An O_F center (site 4 of 4) in GaAl2F9 [No. 65] (1/18 substitution) was studied in DFT-r2SCAN, where its total magnetization of the cell equals 1 μ_B and its largest on-site spin moment equals 0.743 μ_B.

Within DFT-PBEsol, AlW2Mo3 [Pm] is found to have an average distance from W to its 8 nearest neighbors of 2.712 Å and an average distance from Al to its 8 nearest neighbors of 2.730 Å.

Within DFT-PBEsol, dysprosium orthoniobate [No. 13] is found to have a volume per atom of 12.1 Å^3/atom.

The (110) surface of TaNbWC3 [No. 107] (6.6-Å-thick slab) was studied in DFT-PBE, where its D(E) averaged from about 0.2 eV below to about 0.2 eV above E_F equals 0.465 states/eV per atom.

The (010) surface of PdAuSn8 [No. 21] (17.7-Å-thick slab) was studied in MACE-MPA-0 (machine-learned potential), where its surface formation energy equals 0.35 J/m2.

The (100) surface of NiAgIn4 [No. 97] (6.8-Å-thick slab) was studied in DFT-PBE, where its average distance from each atom to its closest neighbor equals 2.682 Å, its film thickness (nucleus to nucleus) equals 5.715 Å and its shortest nearest-neighbor distance equals 2.634 Å.

Within DFT (LDA), a Si_As center in boron monoarsenide [No. 194] (1/24 substitution) is found to have a substitution energy of 0.70 eV.

The (010) surface of Li4AlTaO6 [Amm2] (15.5 Å film) was studied in vdW-DF-C09, where its electron affinity (EA) equals 2.03 eV.

Within DFT-PBE, a (001) film of Ag2Al3 (about 10 Å thick (on the ordered crystal's own axes), with In for the outermost Al) (remark: doubtful) is found to have a D(E) averaged from about 0.2 eV below to about 0.2 eV above E_F of 0.372 states/eV per atom.

Within DFT-PBE, the (0001) surface of Mn3Ir [No. 194] (4.0-Å-thick slab) (remark: doubtful) is found to have an E_vac − E_F of 5.05 eV.

Within DFT-PBEsol, Cr2AlB2 MAB phase (with +1% equibiaxial strain parallel to (100) in the ordered crystal's frame) is found to have a D(E) averaged from about 0.4 eV below to about 0.4 eV above E_F of 0.519 states/eV per atom.

An As_Te center in CdZn3S3Te [No. 156] (1/4 substitution) was studied in DFT-PBEsol (remark: doubtful: the moment doesn't fit the electron count, so bands are partly filled on this k-mesh), where its total magnetization of the cell equals 0.559 μ_B and its largest on-site spin moment equals 0.102 μ_B.